First-principles data

Task: estimate the rev-vdW-DF2 result for solid Os(C5Me5)H5 (crystal of discrete molecules, P21212, 4 f.u. per primitive cell).
Answer: density 2.064 g/cm³, shortest lattice constant 6.061 Å, middle lattice constant 13.239 Å, longest lattice constant 13.257 Å and lowest optical phonon wavenumber at Γ 6 cm-1

Task: estimate the PBEsol result for random vacancies on the Zr sublattice of hexagonal Zr4Al3 in #191 (11% of Zr sites or 6.2 defects per 100 total sites, initial magnetic moments parallel) (remark: many defects may have changed form on relaxing; relaxed without spin).
Answer: density 5.14 g/cm³ and volume change from the perfect crystal with as many sites (uncertain by 0.5 points or more) -2.6 %